Simulation summary

Hf4Zr7TaN12 [C2/m, no. 12] by r2SCAN meta-GGA -> mass per unit volume 10.01 g/cm³, energy above the lowest-energy combination of other phases 73 meV per atom, cohesive energy of the solid 7.29 eV per atom, density of states at the Fermi level 0.34 per eV per atom
zinc metaarsenite [Pnma, no. 62] by r2SCAN+rVV10 -> mass per unit volume 4.71 g/cm³, energy above the lowest-energy combination of other phases 41 meV per atom, cohesive energy of the solid 4.11 eV per atom [experimental value: ZnAs2O4 (leiteite, P21/c): density = 4.62 g/cm³ (single crystal)]
Cs2K2Ge3Ta2SiO15 [P1, no. 1] by r2SCAN meta-GGA -> mass per unit volume 4.75 g/cm³, energy above the lowest-energy combination of other phases 41 meV per atom, cohesive energy of the solid 5.54 eV per atom
Li2MgCl4 [Fd-3m] by r2SCAN+rVV10 -> mass per unit volume 2.12 g/cm³, energy above the lowest-energy combination of other phases 40 meV per atom, cohesive energy of the solid 3.60 eV per atom
UReB4 [R-3m] by r2SCAN meta-GGA -> mass per unit volume 13.07 g/cm³, cohesive energy of the solid 6.72 eV per atom, density of states at the Fermi level 0.40 per eV per atom
HfTaC2 [R-3m, no. 166] by r2SCAN meta-GGA -> mass per unit volume 13.58 g/cm³, energy above the lowest-energy combination of other phases -14 meV per atom, cohesive energy of the solid 8.32 eV per atom, density of states at the Fermi level 0.27 per eV per atom [experimental value: Ta0.5Hf0.5C (alloy, rock salt, Fm-3m): density = 13.6 g/cm³ (X-ray diffraction)]
TaSiSb [P4/nmm, no. 129] by r2SCAN meta-GGA -> mass per unit volume 10.06 g/cm³, energy above the lowest-energy combination of other phases 67 meV per atom, cohesive energy of the solid 5.38 eV per atom, density of states at the Fermi level 0.20 per eV per atom
Ag7ZnGa7MoTe4S12 [P1, no. 1] by r2SCAN meta-GGA -> mass per unit volume 5.12 g/cm³, energy above the lowest-energy combination of other phases 123 meV per atom, cohesive energy of the solid 3.35 eV per atom
ScSbSe3 [R3m, no. 160] by r2SCAN+rVV10 -> mass per unit volume 5.24 g/cm³, energy above the lowest-energy combination of other phases 41 meV per atom, cohesive energy of the solid 4.10 eV per atom
KBaBiHfO6 [F-43m, no. 216] by r2SCAN meta-GGA -> mass per unit volume 7.57 g/cm³, cohesive energy of the solid 5.33 eV per atom
Zr4NbHgCdTlB8 [P31m] by r2SCAN meta-GGA -> mass per unit volume 8.15 g/cm³, energy above the lowest-energy combination of other phases 63 meV per atom, cohesive energy of the solid 5.91 eV per atom, density of states at the Fermi level 0.19 per eV per atom
magnesium ferrite [Imma, no. 74] by r2SCAN meta-GGA -> mass per unit volume 4.57 g/cm³, energy above the lowest-energy combination of other phases -20 meV per atom, cohesive energy of the solid 5.28 eV per atom [experimental value: MgFe2O4 (spinel, Fd-3m): density = 4.52 g/cm³ (X-ray density)]
Li2Cd13Sn2Te16 [P-42m] by r2SCAN+rVV10 -> mass per unit volume 5.44 g/cm³, energy above the lowest-energy combination of other phases 77 meV per atom, cohesive energy of the solid 2.52 eV per atom
β-ferric molybdate by r2SCAN+U -> mass per unit volume 3.49 g/cm³
Ge4Te3S [R3m, no. 160] by r2SCAN+D4 -> mass per unit volume 5.46 g/cm³, energy above the lowest-energy combination of other phases 67 meV per atom
Sr3SiN3 [R-3] by r2SCAN meta-GGA -> mass per unit volume 4.35 g/cm³, energy above the lowest-energy combination of other phases 65 meV per atom, cohesive energy of the solid 4.53 eV per atom